First-principles data

With GGA-PBEsol, we obtain for cubic InAlO3 (Pm-3m) a density of states within about 0.2 eV of the Fermi energy of 0.260 states/eV per atom.